intermetallic PdNiCu₂ (No. 166), (10-10) face, 5.2 Å film
functional: HSE06
density of states within about 0.2 eV of the Fermi level: 0.286 states/eV per atom
spin polarisation near the Fermi level: -10.45 %
largest spin moment on one atom: 0.996 μB

Mg₂Si (magnesium silicide) (No. 129), (1 0 0) face, 6.2 Å film
functional: sX-LDA
remark: doubtful
density of states within about 0.2 eV of the Fermi level: 0.600 states/eV per atom

intermetallic Ti₂Ni₃Cu₃ (No. 155), (10-10) face, 3.9 Å film
functional: HISS
density of states within about 0.2 eV of the Fermi level: 0.373 states/eV per atom

intermetallic Ir₂ZnAl, (110) slab, about 13 Å thick
functional: vdW-DF-C09
remark: doubtful
density of states within about 0.2 eV of the Fermi level: 0.542 states/eV per atom

In₃Te (indium telluride) (No. 166), (11-20) face, 8.2 Å film
functional: LDA
density of states within about 0.2 eV of the Fermi level: 0.428 states/eV per atom

Ti₂PBi (No. 194), (11-20) face, 9.1 Å film
functional: vdW-DF2
density of states within about 0.2 eV of the Fermi level: 0.668 states/eV per atom

intermetallic La₃ScZn₄ (No. 123), (1 1 0) face, 9.8 Å film
functional: PBEsol
density of states within about 0.2 eV of the Fermi level: 1.124 states/eV per atom

IrRh2Zn (I-4m2), (100) surface, 5.7 Å film
functional: r2SCAN
density of states within about 0.2 eV of the Fermi level: 1.099 states/eV per atom

intermetallic W₂Mo (No. 63)
functional: r2SCAN
density of states within about 0.2 eV of the Fermi level: 0.441 states/eV per atom

CsRh₂As₂ (cesium rhodium arsenide) (No. 139), (1 0 1) face, 3.8 Å film
functional: LDA
remark: doubtful
density of states within about 0.2 eV of the Fermi level: 1.021 states/eV per atom

Y₅PtSe₄ (yttrium platinum selenide) (No. 139), (1 0 0) face, 8.0 Å film
functional: SOGGA
density of states within about 0.2 eV of the Fermi level: 0.659 states/eV per atom

intermetallic Pd₈CuIn₂, (100) slab, about 13 Å thick (on the ordered crystal's own axes), with Ga for the outermost In
functional: r2SCAN
density of states within about 0.2 eV of the Fermi level: 0.522 states/eV per atom

Zr₃S (zirconium sulfide) (No. 63)
functional: mBEEF
density of states within about 0.2 eV of the Fermi level: 0.549 states/eV per atom

CaScSe₂ (calcium scandium selenide) (No. 166), (10-10) face, 4.5 Å film
functional: r2SCAN
density of states within about 0.2 eV of the Fermi level: 0.643 states/eV per atom

Y3AgZn2 (P4/mmm)
functional: vdW-DF2
density of states within about 0.2 eV of the Fermi level: 1.020 states/eV per atom

intermetallic ScPtIn₂ (No. 63), (0 0 1) face, 3.8 Å film
functional: r2SCAN
density of states within about 0.2 eV of the Fermi level: 1.402 states/eV per atom

Ni₃Ge (nickel germanide) (No. 139), (1 0 0) face, 5.4 Å film
functional: HSE06
density of states within about 0.2 eV of the Fermi level: 0.388 states/eV per atom

CsCl-type RuV, (1 1 0) face, 10.5 Å film
functional: HSE06
density of states within about 0.2 eV of the Fermi level: 0.795 states/eV per atom

intermetallic Li₃SmBi₂ (No. 164), (10-10) face, 8.1 Å film
functional: PBEsol+SOC
density of states within about 0.2 eV of the Fermi level: 1.892 states/eV per atom
largest spin moment on one atom: 5.415 μB
largest orbital moment on one atom, in size: 2.022 μB

intermetallic RuCoCu₂ (No. 123), (1 1 0) face, 5.3 Å film
functional: r2SCAN
remark: doubtful: the cell isn't fully relaxed
density of states within about 0.2 eV of the Fermi level: 0.729 states/eV per atom
spin polarisation near the Fermi level: -48.27 %
largest spin moment on one atom: 2.061 μB

intermetallic MoPt₃ (No. 139), (1 0 0) face, 5.8 Å film
functional: HSE06
density of states within about 0.2 eV of the Fermi level: 0.472 states/eV per atom

AuAg₂S₂ (gold silver sulfide) (No. 139), (1 0 1) face, 10.8 Å film
functional: PBEsol
density of states within about 0.2 eV of the Fermi level: 0.260 states/eV per atom

Mg2PdSn2, (101) film, about 9 Å thick (on the ordered crystal's own axes), with In for the outermost Mg
functional: PBEsol
density of states within about 0.2 eV of the Fermi level: 0.346 states/eV per atom

Sr₄S₃ (strontium sulfide) (No. 166)
functional: r2SCAN+SOC
density of states within about 0.2 eV of the Fermi level: 0.230 states/eV per atom

intermetallic Ta₈Ag (No. 139), (1 1 0) face, 13.6 Å film
functional: optB86b-vdW
density of states within about 0.2 eV of the Fermi level: 1.095 states/eV per atom

intermetallic MgCu₂Zn₄ (No. 139), (1 0 0) face, 9.5 Å film
functional: r2SCAN+D4
remark: doubtful
density of states within about 0.2 eV of the Fermi level: 0.234 states/eV per atom

Hf₃Se₂ (hafnium selenide) (No. 139), free-standing 2D crystal, 1 layer
functional: r2SCAN+D3(BJ)
remark: doubtful: the average over energy may be far from the value at the Fermi level itself, and can even change the other way
density of states within about 0.2 eV of the Fermi level: 0.270 states/eV per atom

intermetallic Ti₃Ni₅ (No. 123), (1 1 0) face, 8.7 Å film
functional: HSE06
density of states within about 0.2 eV of the Fermi level: 0.490 states/eV per atom

Au3Cu7 (C2/m), (100) surface, 13.3 Å film
functional: PBEsol
remark: doubtful
density of states within about 0.2 eV of the Fermi level: 0.260 states/eV per atom

intermetallic LaScPd₂ (No. 123), (1 1 0) face, 7.2 Å film
functional: r2SCAN+SOC
density of states within about 0.2 eV of the Fermi level: 0.691 states/eV per atom

intermetallic NiAu₅Cu₆ (No. 65), (0 1 0) face, 5.8 Å film
functional: r2SCAN
remark: doubtful
density of states within about 0.2 eV of the Fermi level: 0.367 states/eV per atom

Ti2MnTe6 (C2/m), sheet, 2 layers
functional: TM
density of states within about 0.2 eV of the Fermi level: 0.444 states/eV per atom
spin polarisation near the Fermi level: 20.21 %
largest spin moment on one atom: 3.134 μB